DFT results

formula  symmetry  theory  result
pentahydrite (MgSO4·5H2O)  -  r²SCAN+rVV10  root-mean-square displacement of magnesium atoms along a at 298 K 0.111 angstrom; root mean square displacement (RMSD) of Mg along the crystallographic b axis at 298 K 0.113 angstrom; root mean square atomic displacement (Mg, ∥ c, 298 K) 0.105 angstrom; root-mean-square displacement of hydrogen atoms along a at 298 K 0.187 angstrom; root mean square displacement (RMSD) of H along the crystallographic b axis at 298 K 0.190 angstrom; root mean square atomic displacement (H, ∥ c, 298 K) 0.188 angstrom
Ca2CuO3  Immm  r²SCAN  root-mean-square displacement of oxygen atoms along a at 298 K 0.095 angstrom; root mean square displacement (RMSD) of O along the crystallographic b axis at 298 K 0.076 angstrom; root mean square atomic displacement (O, ∥ c, 298 K) 0.073 angstrom
YBiS3  P21/m  r²SCAN+rVV10  root-mean-square displacement of sulfur atoms along a at 298 K 0.104 angstrom; root mean square displacement (RMSD) of S along the crystallographic b axis at 298 K 0.096 angstrom; root mean square atomic displacement (S, ∥ c, 298 K) 0.111 angstrom
AgCu2F6  C2/m  r²SCAN  root-mean-square displacement of fluorine atoms along a at 298 K 0.135 angstrom; root mean square displacement (RMSD) of F along the crystallographic b axis at 298 K 0.120 angstrom; root mean square atomic displacement (F, ∥ c, 298 K) 0.138 angstrom
NaEuAsS4  Ama2  r²SCAN  root-mean-square displacement of arsenic atoms along a at 298 K 0.103 angstrom; root mean square displacement (RMSD) of As along the crystallographic b axis at 298 K 0.101 angstrom; root mean square atomic displacement (As, ∥ c, 298 K) 0.098 angstrom; root-mean-square displacement of sulfur atoms along a at 298 K 0.131 angstrom; root mean square displacement (RMSD) of S along the crystallographic b axis at 298 K 0.125 angstrom; root mean square atomic displacement (S, ∥ c, 298 K) 0.134 angstrom
Zn3(AsO4)2  P21/c  r²SCAN  root-mean-square displacement of zinc atoms along a at 298 K 0.090 angstrom; root mean square displacement (RMSD) of Zn along the crystallographic b axis at 298 K 0.089 angstrom; root mean square atomic displacement (Zn, ∥ c, 298 K) 0.109 angstrom; root-mean-square displacement of arsenic atoms along a at 298 K 0.068 angstrom; root mean square displacement (RMSD) of As along the crystallographic b axis at 298 K 0.075 angstrom; root mean square atomic displacement (As, ∥ c, 298 K) 0.078 angstrom
MgMnHfSe4  Imma  r²SCAN  root-mean-square displacement of magnesium atoms along a at 298 K 0.125 angstrom; root mean square displacement (RMSD) of Mg along the crystallographic b axis at 298 K 0.109 angstrom; root mean square atomic displacement (Mg, ∥ c, 298 K) 0.114 angstrom; root-mean-square displacement of manganese atoms along a at 298 K 0.124 angstrom; root mean square displacement (RMSD) of Mn along the crystallographic b axis at 298 K 0.127 angstrom; root mean square atomic displacement (Mn, ∥ c, 298 K) 0.154 angstrom
LiMnFeF6  P321  r²SCAN+U  root mean square atomic displacement (Li, ∥ c, 298 K) 0.139 angstrom; 298 K rms displacement ⟨u_⊥c²⟩^(1/2) of lithium atoms 0.131 angstrom; root mean square atomic displacement (Mn, ∥ c, 298 K) 0.091 angstrom; 298 K rms displacement ⟨u_⊥c²⟩^(1/2) of manganese atoms 0.094 angstrom; root mean square atomic displacement (Fe, ∥ c, 298 K) 0.094 angstrom; 298 K rms displacement ⟨u_⊥c²⟩^(1/2) of iron atoms 0.085 angstrom
Zr6CoGa2  P-62m  r²SCAN  root mean square atomic displacement (Zr, ∥ c, 298 K) 0.085 angstrom; 298 K rms displacement ⟨u_⊥c²⟩^(1/2) of zirconium atoms 0.077 angstrom; root mean square atomic displacement (Co, ∥ c, 298 K) 0.088 angstrom; 298 K rms displacement ⟨u_⊥c²⟩^(1/2) of cobalt atoms 0.086 angstrom; root mean square atomic displacement (Ga, ∥ c, 298 K) 0.115 angstrom; 298 K rms displacement ⟨u_⊥c²⟩^(1/2) of gallium atoms 0.080 angstrom
spodumene (LiAlSi2O6)  -  r²SCAN  root-mean-square displacement of silicon atoms along a at 298 K 0.057 angstrom; root mean square displacement (RMSD) of Si along the crystallographic b axis at 298 K 0.064 angstrom; root mean square atomic displacement (Si, ∥ c, 298 K) 0.057 angstrom; root-mean-square displacement of oxygen atoms along a at 298 K 0.075 angstrom; root mean square displacement (RMSD) of O along the crystallographic b axis at 298 K 0.085 angstrom; root mean square atomic displacement (O, ∥ c, 298 K) 0.080 angstrom
CaB2S4  Pbcn  r²SCAN  root-mean-square displacement of calcium atoms along a at 298 K 0.140 angstrom; root mean square displacement (RMSD) of Ca along the crystallographic b axis at 298 K 0.163 angstrom; root mean square atomic displacement (Ca, ∥ c, 298 K) 0.142 angstrom; root-mean-square displacement of boron atoms along a at 298 K 0.105 angstrom; root mean square displacement (RMSD) of B along the crystallographic b axis at 298 K 0.103 angstrom; root mean square atomic displacement (B, ∥ c, 298 K) 0.146 angstrom
Tl2PbCu(NO2)6  Fmmm  r²SCAN  root-mean-square displacement of thallium atoms along a at 298 K 0.221 angstrom; root mean square displacement (RMSD) of Tl along the crystallographic b axis at 298 K 0.189 angstrom; root mean square atomic displacement (Tl, ∥ c, 298 K) 0.207 angstrom; root-mean-square displacement of lead atoms along a at 298 K 0.112 angstrom; root mean square displacement (RMSD) of Pb along the crystallographic b axis at 298 K 0.114 angstrom; root mean square atomic displacement (Pb, ∥ c, 298 K) 0.119 angstrom